MnV11N6H2 in Cm, j: 0.73, double counting: following, bands: r2scan, kelvin: 600 by r²SCAN+DMFT at 600 K with J = 0.73 eV, paramagnetic -> E$_g$ (DMFT, paramagnetic) 0.0 eV
L10 NiPd in No. 123, j: 0.3, double counting: fixed, bands: pbesol, kelvin: 600 by PBEsol+DMFT at 600 K with J = 0.3 eV and a fixed double counting, paramagnetic -> E$_g$ (DMFT, paramagnetic) 0.0 eV, mass enhancement m*/m from DFT+DMFT 2.23, electronic specific heat coefficient γ per formula unit from dynamical mean-field theory 28.8 mJ/(mol K²), max. long-lived local moment m$_z$ (DMFT, PM phase) 0.50 μ_B, largest instantaneous local magnetic moment along one axis from DMFT 1.03 μ_B
Cr4MnFe2 in I4/mmm, double counting: fixed, bands: r2scan, kelvin: 600 by r²SCAN+DMFT at 600 K with a fixed double counting, paramagnetic -> E$_g$ (DMFT, paramagnetic) 0.0 eV, max. long-lived local moment m$_z$ (DMFT, PM phase) 1.36 μ_B, largest instantaneous local magnetic moment along one axis from DMFT 2.31 μ_B
palladium cobalt silicide Pd$_2$CoSi in No. 62, double counting: fixed, bands: pbesol, kelvin: 600 by PBEsol+DMFT at 600 K with a fixed double counting, paramagnetic -> E$_g$ (DMFT, paramagnetic) 0.0 eV, mass enhancement m*/m from DFT+DMFT 3.12, electronic specific heat coefficient γ per formula unit from dynamical mean-field theory 30.7 mJ/(mol K²), max. long-lived local moment m$_z$ (DMFT, PM phase) 1.06 μ_B, largest instantaneous local magnetic moment along one axis from DMFT 1.63 μ_B